First-principles data

reaction Al(N(CH3)2)3* → Al(N(CH3)2)2* + N(CH3)2* on Al/Sc-terminated Al3Sc(111) precovered with 3.4 N(CH3)2 per nm², A = 2.03 nm² by r2SCAN+rVV10//rev-vdW-DF2 (remark: the same calculation in rev-vdW-DF2 missed its lab check on clean surfaces' barriers; the layer rearranges into a higher form than its reference, and a lower one may exist; any barrier to entering the layer is left out) => energy of the transition state relative to the gas-phase reactant -0.02 eV
reaction AlH(CH3)2* → AlH(CH3)* + CH3* on Al/Ir-terminated IrAl(110) precovered with 9.8 F per nm², A = 1.02 nm² by optB88-vdW//rev-vdW-DF2 (remark: this method puts whole depositions too far uphill; the surface itself rearranges; the layer rearranges into a higher form than its reference, and a lower one may exist; an adsorbed state may be short-lived; it may split as it lands; the layer has a lower arrangement that the search missed; the search may have missed a lower arrangement of the layer; may include a further rebuilding of the surface) => reaction energy (each species adsorbed separately) -0.47 eV
hydroxylated monoclinic HfO2(-111) surface (2.3 terminal OH/nm², 2.3 bridging OH/nm²), Si atom (in C2H6ClSi; bonded to 2 C and Cl, and to O of the surface) of reacted SiMe2Cl2 (split into C2H6ClSi (on Hf and O) and Cl (on Hf)), coverage 0.76 × 10¹⁴ cm⁻² by HSE06 ΔSCF on r2SCAN+rVV10 geometries (remark: not checked against measurements; other products may be lower) => core-level Si 2p3/2 binding-energy shift (relative to Si bonded to 2 C and 2 Cl in gaseous SiMe2Cl2) -1.42 eV
reaction CH* → C* + H* on Ni-terminated δ-Ni2Si(100) (axes b < a < c) precovered with 13.4 Si per nm², A = 1.05 nm² by RPBE//rev-vdW-DF2 (remark: the surface itself rearranges) => reverse activation barrier from the separately adsorbed products 1.43 eV
a free-standing (011) film of 6 cation layers cut from polar orthorhombic (Pca21) ZrO2, polar axis c, bare by PBEsol on r2SCAN+rVV10 geometries (remark: not checked against measurements; includes the effect of the field from its faces' net charge; it may have no barrier to the lower form; only metastable) => excess energy per surface area (mean of both faces, relative to the crystal) 1.665 J/m², energy relative to the bulk monoclinic (P21/c) phase 707.4 meV per cation
indium gallium zinc oxide (ZnInGaO4) in R3m, Co_In, ordered configuration, +1 charge state, spin moment 1 μB by HSE06 (partly with r2SCAN force constants) + T-matrix (remark: not checked against measurements; the defect's scattering is probably a little low; a charged defect's resonance can depend on the cell's size; leaves out scattering by the defect's spin or reorientation; the change in the bonds probably reaches beyond the atoms calculated; the real, disordered material conducts heat much less well) => lowest resonant phonon-scattering frequency (sharp or broad, from the scattering phase shifts) 2.7 THz
Al2O3 (amorphous, bare surface), surface O atom (bonded to 2 Al, and to Si of the adsorbate; 0.1 Å above the adsorbate-free surface's top heavy atom) beside reacted SiMe3Cl (split into C3H9Si (on O) and Cl (on Al)), coverage 0.90 × 10¹⁴ cm⁻² by PBEsol ΔSCF on r2SCAN+rVV10 geometries (remark: its lab check passed, but had no case like this; one small patch, and a learned potential made the glass; other products may be lower) => core-level O 1s binding energy (from the vacuum level of the adsorbate-free surface, calibrated to one measured line) 537.73 eV, core-level O 1s binding-energy shift (relative to the substrate's own line) 0.84 eV
amorphous mixed oxide of indium, gallium and zinc in the atomic proportions 5:1:3, O atom (neighbours Zn at 2.02 Å (which has 4 O), In at 2.04 Å (4 O), Zn at 2.13 Å (4 O), In at 2.23 Å (6 O); 2.51 Å from the defect) at an O vacancy (charge +2; the missing O was bonded to 2 In and 2 Zn; nearest metals In at 2.1 Å, Zn at 2.2 Å, In at 2.6 Å, Zn at 2.8 Å and In at 3.4 Å), spectrum broadened by 1 eV, photon energies calibrated using the experimental ZnO peak by r2SCAN with a full core hole (remark: such values missed their lab check; a learned potential made the glass) => onset of the O K-edge absorption (where the cross-section reaches 0.25 Mb) 531.19 eV, centroid of the O K-edge absorption (over 528 to 548 eV) 538.08 eV, peak energy of the O K-edge absorption (1st of 3 peaks) 535.6 eV, peak energy of the O K-edge absorption (2nd of 3 peaks) 538.7 eV, peak energy of the O K-edge absorption (3rd of 3 peaks) 540.7 eV